Sr9La6Al6Re4O35 (Immm) by r2SCAN meta-GGA => largest atom-resolved magnetic moment 1.09 Bohr magnetons, magnetization 0.00 T, energy of the lowest non-ferromagnetic order relative to the ferromagnetic state -386 meV per magnetic atom
Co$_{3}$MoN$_{4}$ (Pmn2$_{1}$, no. 31) by r2SCAN meta-GGA => largest atom-resolved magnetic moment 2.07 Bohr magnetons, magnetization 0.00 T
Mn$_{2}$Au$_{3}$Si (P2$_{1}$, no. 4) by r2SCAN meta-GGA (remark: the magnetic order is undecided) => largest atom-resolved magnetic moment 4.16 Bohr magnetons, magnetization 0.83 T, magnitude of the spin polarization at the Fermi level 16 %, energy of the lowest non-ferromagnetic order relative to the ferromagnetic state 3 meV per magnetic atom
Zr$_{18}$Ti$_{5}$Mo$_{3}$Co$_{2}$ (P$\bar{6}$m2, no. 187) by r2SCAN meta-GGA (remark: the magnetic order is undecided) => largest atom-resolved magnetic moment 0.75 Bohr magnetons, magnetization 0.12 T, magnitude of the spin polarization at the Fermi level 10 %, energy of the lowest non-ferromagnetic order relative to the ferromagnetic state 2 meV per magnetic atom
Fe$_{3}$N$_{3}$H$_{2}$ (P1, no. 1) by r2SCAN meta-GGA => largest atom-resolved magnetic moment 3.25 Bohr magnetons, magnetization 0.00 T, energy of the lowest non-ferromagnetic order relative to the ferromagnetic state -301.9 meV per magnetic atom
Co$_{2}$CuGe$_{3}$ (Pmc2$_{1}$, no. 26) by r2SCAN meta-GGA => largest atom-resolved magnetic moment 0.97 Bohr magnetons, magnetization 0.00 T, magnitude of the spin polarization at the Fermi level 0.00 %
NiFe$_{2}$Se$_{3}$ (R$\bar{3}$c, no. 167) by r²SCAN+rVV10 => largest atom-resolved magnetic moment 3.30 Bohr magnetons, magnetization 0.00 T, magnitude of the spin polarization at the Fermi level 0.00 %, energy of the lowest non-ferromagnetic order relative to the ferromagnetic state -38 meV per magnetic atom
Mn$_{2}$IrPd$_{3}$Zn$_{3}$ (P$\bar{1}$, no. 2) by r2SCAN meta-GGA => largest atom-resolved magnetic moment 3.82 Bohr magnetons, magnetization 0.00 T, magnitude of the spin polarization at the Fermi level 0.00 %, energy of the lowest non-ferromagnetic order relative to the ferromagnetic state -144 meV per magnetic atom
Y₂FeMoO₆ (P2₁/c) by r²SCAN+U => largest atom-resolved magnetic moment 3.43 Bohr magnetons, magnetization 0.20 T, energy of the lowest non-ferromagnetic order relative to the ferromagnetic state -29 meV per magnetic atom
AcCuO₃ (Pm-3m) by r²SCAN+U => largest atom-resolved magnetic moment 0.75 Bohr magnetons, magnetization 0.00 T, energy of the lowest non-ferromagnetic order relative to the ferromagnetic state -119 meV per magnetic atom
MnRuIrSi (F$\bar{4}$3m, no. 216) by r2SCAN meta-GGA => largest atom-resolved magnetic moment 3.62 Bohr magnetons, magnetization 0.00 T, magnitude of the spin polarization at the Fermi level 0.00 %, energy of the lowest non-ferromagnetic order relative to the ferromagnetic state -4.8 meV per magnetic atom
GeTcO$_{4}$ (Cmmm, no. 65) by HSE06 hybrid DFT => largest atom-resolved magnetic moment 1.68 Bohr magnetons, magnetization 0.00 T, energy of the lowest non-ferromagnetic order relative to the ferromagnetic state -111 meV per magnetic atom